Crystal; Symmetry; Case; Theory; Remark; Result
LiSr2CuO4; P4/mmm; -; HSE06 hybrid DFT; -; "calculated widest gap near the Fermi level 1.819 eV; calculated gap between filled and empty levels 1.819 eV"
orthorhombic InGa₄P₄Sb; Imm2; -; r2SCAN meta-GGA; -; energy of formation -0.39 eV per atom
cubic MgScPtAu(110) surface; F4̄3m; 6.9 Å slab; DFT (PBEsol); -; density of states within about 0.2 eV of the Fermi level 0.629 states/eV per atom
monoclinic Zr₄O₄TeS₃; Cm; -; r2SCAN+D3(BJ); -; energy of formation -2.60 eV per atom
monoclinic MgZn₃SeTe₃; Cm; neutral Se-on-Te antisite defect (next to 2 Mg and 2 Zn), 32-atom supercell, referenced to the pure elements; DFT-LDA; doubtful: it includes the strain energy of another functional's geometry; defect formation energy -0.59 eV
tetragonal Ta₂WAl; P4/mmm; -; HSEsol; -; calculated band gap 0.00 eV
SnGe2Si5; I-42m; -; B3LYP; -; calculated band gap 1.67 eV
triclinic YAu₃Ga₂; P1̄; neutral Ga vacancy (next to 5 Au), 24-atom supercell, referenced to the pure elements; DFT-LDA; doubtful: it includes the strain energy of another functional's geometry; defect formation energy 1.62 eV